{"compound": "a single Al adatom at an A step (with a square microfacet), with W in every second site of its edge, of Al(111)", "method": "DFT-PBEsol", "remark": "the same calculation in r2SCAN+rVV10 missed its lab check on barriers; the adatom is metastable, as it's lower once it enters or rearranges the surface; probably depends on the cell's size; the added element's arrangement is assumed", "hopping barrier along the step's foot [eV]": 0.752, "barrier for descending the step by a hop, from its upper edge [eV]": 0.005, "Ehrlich-Schwoebel barrier by a hop (descent saddle less terrace saddle) [eV]": -0.091, "barrier for descending the step by exchange, from its upper edge [eV]": 0.005}